DFT results

formula, case, theory, remark, result
shorted capacitor of monoclinic (P21/c) HfO2 (001) between Si-ended CoSi2(001) electrodes, "8 cation planes thick, clamped to the polar phase's lattice, twofold axis a along the polar phase's long axis, fluorite-type CoSi2 strained to fit the film, abrupt single-domain model", r2SCAN+rVV10, not checked against measurements; the electrode is strained by up to 5.6%, "normal component of the zero-field polarization for the geometry of the film's central layers, measured from centrosymmetric cubic fluorite 0.0 μC/cm²; dielectric displacement at the film centre 0.0 μC/cm²; perpendicular strain ε⊥ at the centre of the film, measured from bulk with the same in-plane lattice 1.0 %"
gas-phase ion-pair formation e⁻ + MoO2MeCl → Mo(O)MeCl⁺ + O⁻ + e⁻, -, ωB97M-V//ωB97X-D3(BJ), "not checked against measurements; unsure, as CCSD(T) disagrees", thermodynamic threshold energy at 0 K 13.16 eV